* Sc2CrNi9 (P4/mmm): PET-OMat-S (machine-learned potential) second-order elastic constant C44 100.4 GPa, Poisson's ratio from the Hill-averaged bulk and shear moduli 0.285, polycrystalline longitudinal elastic wave velocity v_l 5.844 km/s, transverse sound velocity v_t of the polycrystalline aggregate 3.203 km/s, Debye temperature derived from elastic moduli 463.3 K
* SrGa2P2 (P63/mmc): DFT (PBEsol) second-order elastic constant C44 46.66 GPa, Poisson's ratio from the Hill-averaged bulk and shear moduli 0.215, polycrystalline longitudinal elastic wave velocity v_l 5.403 km/s, transverse sound velocity v_t of the polycrystalline aggregate 3.256 km/s, Debye temperature derived from elastic moduli 383.1 K